Compound, Symmetry, Functional, Cell volume per atom [Å³ per atom]
tetragonal Ti2NiGe2, I-42d, r2SCAN meta-GGA, 16.2